[r2SCAN] InGa2AlN2P2 [#1]: average Ga nearest-neighbor distance = 2.038 Å
[r2SCAN] Ga3BNP3 [#8]: average Ga nearest-neighbor distance = 2.031 Å
[r2SCAN] Al3GaNPAs2 [#8]: average Ga nearest-neighbor distance = 2.087 Å, average Al nearest-neighbor distance = 1.938 Å